Calculated properties

Formula & System & Functional & Remark & Result \\
\hline
t-HfO2:Er (P42/nmc) with 6.25% Er on the cation sublattice and 1.56% charge-compensating V_O on the O sublattice & on a (001) polar-phase template at 0% epitaxial strain, in its own energetically favored orientation, one Hf30Er2O63 quasirandom configuration & r2SCAN+rVV10 & the tetragonal cell is distorted, and is tetragonal only on average & Z*(Er), mean 3.94 e; Z*(Hf), mean 5.20 e; Z*(O), mean -2.60 e \\
tetragonal (P42/nmc) ZrO2 with Er on 6.25% of the cation sites and compensating vacancies on 1.56% of the O sites & clamped to the polar phase's (001) plane at 0% biaxial strain, in its own lowest orientation, one quasi-random Zr30Er2O63 cell & r2SCAN+rVV10 & - & Z*(Er), mean 3.98 e; Z*(Zr), mean 5.39 e; Z*(O), mean -2.70 e \\